Computed values

According to r²SCAN+rVV10, tetragonal Na₂VMnH₆ (P4/mnc) has a formation energy from the elements of -0.21 eV/atom.